First-principles data

Within hybrid DFT (HSE06), Na2 Np1 O6 Sr3 (#12) is found to have a calculated direct band gap of 3.76 eV.
Within DFT (r2SCAN), Pu1 Ru2 Yb1 (#166) is found to have a CIELAB lightness L* of 77, a CIE a* of 0.00, a CIELAB yellow-blue coordinate b* of -1 and a CIELAB chroma C* of 1.
Br6 Hg1 K2 Pd1 (#14) was studied in r²SCAN+rVV10, where its mean K Bader volume equals 22.8 Å3, its mean Hg Bader volume equals 23.2 Å3, its mean Pd Bader volume equals 17.5 Å3 and its mean Br Bader volume equals 37.2 Å3.
Within DFT (r2SCAN), Al1 Ir3 Ti2 (#65) is found to have a volume-normalised absorption cross-section of a small spherical particle in water over 400–700 nm of 8.6 μm²/μm³ and a volume-normalised absorption cross-section of a small spherical particle in water over 700–1350 nm of 6.3 μm²/μm³.
Within DFT (r2SCAN), La1 Mg17 Y1 (#160) is found to have a PDOS(EF) of lanthanum 5d orbitals per eV per atom of La of 1.20, a PDOS(EF) of lanthanum 4f orbitals per eV per atom of La of 0.089 and a PDOS(EF) of yttrium 4d orbitals per eV per atom of Y of 1.28.
Within r²SCAN+rVV10, Br4 K1 (#2) is found to have an E_above_hull of 32 meV per atom, an atomisation energy per atom of 2.17 eV atom⁻¹ and a ρ of 3.57 g cm⁻³.
Within DFT (r2SCAN), Cs1 Ga1 H3 (#2) is found to have an atomic volume of 19.8 Å³/atom.
Within DFT (r2SCAN), Cr2 Cu3 Pd4 (#12) is found to have a mean Bader charge on chromium atoms of 0.94 e, a mean Bader charge on palladium atoms of -0.50 e and a mean Bader charge on copper atoms of 0.04 e.